Calculated properties

Formula, Symmetry, Method, Result
tetragonal Pa2MnCoO8, "I-4, No. 82", r2SCAN+U, in-plane electron effective mass m*ab 5.4 m_e; electron effective mass me* along the c direction 39 m_e
triclinic C6H11BrN2O, "P-1, No. 2", r2SCAN+rVV10, 24 component of the elastic stiffness tensor in Voigt notation 0.0 GPa; 25 component of the elastic stiffness tensor in Voigt notation -2.5 GPa; 26 component of the elastic stiffness tensor in Voigt notation 4.4 GPa; 34 component of the elastic stiffness tensor in Voigt notation 2.7 GPa; 35 component of the elastic stiffness tensor in Voigt notation -4.1 GPa; 36 component of the elastic stiffness tensor in Voigt notation 0.8 GPa
cubic CoTa3, "Pm-3n, No. 223", r2SCAN meta-GGA, ⟨q_Bader⟩(Ta) 0.40 e; ⟨q_Bader⟩(Co) -1.19 e
Sc5Hf2Zr4, C2/m, r2SCAN meta-GGA, "Sc 3d orbital occupancy per atom 1.9; scandium 3d band centre (filled states only, Fermi level at zero) -0.97 eV; Hf 5d orbital occupancy per atom 3.1; hafnium 5d band centre (filled states only, Fermi level at zero) -1.21 eV; Zr 4d orbital occupancy per atom 3.1; zirconium 4d band centre (filled states only, Fermi level at zero) -1.20 eV"
Ba3Rh7Si2, R-3m, r2SCAN meta-GGA, real part of the relative permittivity at 633 nm -3.3; imaginary part of the dielectric function at 633 nm 17
orthorhombic AuCuPt, "Cmcm, No. 63", r2SCAN meta-GGA, L* value 84; colour parameter a* -2; b* (CIELAB color) 7; C* (CIELAB color) 8
ScAlF6, Fm-3m, GW (G0W0 from r2SCAN), theoretical band gap 12.47 eV
hexagonal Tl27Rb14Cs, "P-62m, No. 189", r2SCAN meta-GGA, Cs-site Vzz 11.2 ×10²¹ V/m²; electric field gradient asymmetry η at the cesium nucleus 0.00; magnitude of the Cs quadrupole coupling constant 0.932 MHz; highest Cs NQR frequency 0.200 MHz
triclinic Gd3BO3S3, "P-1, No. 2", r2SCAN meta-GGA, O 2p orbital occupancy per atom 4.9; occupied O 2p band centre relative to the VBM -4.47 eV; S 3p orbital occupancy per atom 4.7; occupied S 3p band centre relative to the VBM -1.86 eV
monoclinic TiCu3CsSe4, "P21/m, No. 11", r2SCAN+rVV10, hole eff. mass (b direction) 0.52 m_e; hole effective mass at 2 degrees from the crystallographic a direction 0.77 m_e; effective mass of holes at 2° to the ab-plane normal 10 m_e
rhombohedral AgSr4F10, "R-3m, No. 166", r2SCAN meta-GGA, valence band effective density of states Nv at 300 K 2.6e+20 cm^-3; valence-band separation Ev1 − Ev2 within the VBM spin channel 0.00 eV; separation of the valence-band edges of the two spin channels 0.38 eV
tetragonal AgFrO, "I4/mmm, No. 139", r2SCAN+rVV10, Fr-site Vzz -23.8 ×10²¹ V/m²; electric field gradient asymmetry η at the francium nucleus 0.86; Ag-site Vzz -23.4 ×10²¹ V/m²; electric field gradient asymmetry η at the silver nucleus 0.14; O-site Vzz -8.84 ×10²¹ V/m²; electric field gradient asymmetry η at the oxygen nucleus 0.15